First-principles data

Sr2ScLaIr (P4/mmm) / AM05 / DOS near E_F (about ±0.2 eV) 1.413 states/eV per atom
Ba2AuAlO4 (P4/mmm) / DFT-r2SCAN / mass density 7.502 g/cm3 / average distance from each atom to its closest neighbor 2.165 Å / a 3.914 Å / lattice parameter c 8.130 Å / mean Al-site bond distance (CN = 6) 1.987 Å